Calculated properties

We ran HSE06 ΔSCF on r2SCAN+rVV10 geometries on a Xe atom (no bond to the surface) of reacted XeF2 (split into Xe (with no bond to the surface) and 2 × F (on La)) on hydroxylated (0001) slab of hexagonal La2O3 (OH coverage: 10.0 nm⁻²) (surface coverage 0.83 nm⁻²) (remark: its lab check passed, but had no case like this; one of several forms of this termination; the surface is metastable, as it has a lower form; other products may be lower; a little less sure, as it converged slowly) and found that its core-level Xe 3d5/2 binding energy (from the vacuum level of the adsorbate-free surface, calibrated to one measured line) is 674.64 eV.
When an O atom (neighbours Zn at 1.89 Å (which has 3 O), Zn at 1.95 Å (5 O), Zn at 1.98 Å (5 O); 3.06 Å from the defect) at interstitial H (charge -1; as H on metal; nearest metals Zn at 1.6 Å, Zn at 1.6 Å, Ga at 3.0 Å, Zn at 3.5 Å and Zn at 3.6 Å) in amorphous Ga-Zn oxide (Ga:Zn = 1:2) is calculated with r²SCAN (remark: not checked against measurements; a learned potential made the glass; usually not the lowest form at this charge; includes a lasting rearrangement of the glass; without the cell's charged background, about 0.2 eV higher per unit of positive charge; with the core hole its sign may differ), the initial-state O 1s binding-energy shift (relative to its element's mean in the defect-free film) is -0.73 eV and the initial-state O 1s binding-energy shift (relative to the same atom without the defect) is -0.64 eV.